Formula & Space group & Case & Method & Remark & Result \\
\hline
GdLuO$_3$ & Pnma & (001) slab, 11.2 Å slab & r²SCAN & - & largest atomic spin magnetic moment 6.760 Bohr magnetons \\
Ga2AlSb3 & P63mc & neutral Sb vacancy (next to 3 Al and 1 Ga), 36-atom cell & r²SCAN & - & largest atomic spin magnetic moment 0.130 Bohr magnetons \\
HfZrV2S8 & C2/m & sheet, 2 layers & r²SCAN & - & largest atomic spin magnetic moment 1.128 Bohr magnetons \\
AgCuF$_6$ & R$\bar{3}$ & - & HISS & - & largest atomic spin magnetic moment 1.332 Bohr magnetons \\
CsVSSe$_2$ & P$\bar{1}$ & (100) slab, 10.9 Å slab & HSE12 & - & largest atomic spin magnetic moment 1.655 Bohr magnetons \\
CeCuOTe & P4/nmm & (100) slab, 4.0 Å slab & HSE & - & largest atomic spin magnetic moment 0.920 Bohr magnetons \\
BaH$_2$Ni$_3$V$_2$O$_{10}$ & R$\bar{3}$m & - & AK13 & not the ground state & largest atomic spin magnetic moment 1.626 Bohr magnetons \\
MgCoO$_3$ & R$\bar{3}$ & - & GGA-PBEsol & - & largest atomic spin magnetic moment 0.705 Bohr magnetons \\
L21 GdPd$_2$In & - & (110) slab, 4.8 Å slab & PBEsol+SOC & - & largest atomic spin magnetic moment 6.698 Bohr magnetons; maximum absolute local orbital moment 0.192 Bohr magnetons \\
ScGe$_2$TaO$_8$ & I$\bar{4}$m2 & neutral H interstitial, supercell of 24 atoms & r²SCAN & doubtful: differences from other cells or methods may come from unequal k-meshes, smearings or other settings & largest atomic spin magnetic moment 0.450 Bohr magnetons \\
BaCoS$_2$O$_8$ & C2/m & - & TM & - & largest atomic spin magnetic moment 2.696 Bohr magnetons; 50th-percentile optical transition energy 11.38 eV \\
Ba$_6$Ni$_5$O$_{15}$ & R32 & - & r²SCAN & - & largest atomic spin magnetic moment 1.619 Bohr magnetons \\